{"compound": "diamond-cubic Ge", "space_group": "Fd-3m", "system": "interstitial Ti, at the measured lattice, charge +2, spin 1, about C3v symmetry, nucleus: Ge with 4 Ge at 2.45 to 2.57 Å and 1 Ti at 2.83 Å, 2.83 Å from the atom with the most spin, mean of 3 alike", "method": "PBEsol on HSE06 geometries", "remark": "the isotropic part lacks core polarization", "isotropic component of the germanium-73 hyperfine tensor [MHz]": 1.05, "⁷³Ge axial hyperfine parameter b (defined by A∥ = a + 2b) [MHz]": -0.75}